formula  symmetry  experiment  theory  largest atomic moment [μB]  magnetisation [T]  lead of parallel spins over the best other order [meV per magnetic atom]
Fe3O4  P4_1  Fe3O4 (Fd-3m): ordered moment = 4 μB (powder, for Fe, 298 K, A (tetrahedral) site, room temperature uncertain), saturation magnetisation = 0.603 T (bulk value)  r²SCAN+U  3.92  0.62  -201